Computed values

crystal; symmetry; case; theory; vacuum work function [eV]
niobium vanadium sulfide (Nb3VS6); P6322; (10-10) slab, terminated by Nb2S4 over Nb2VS4; r2SCAN; 4.32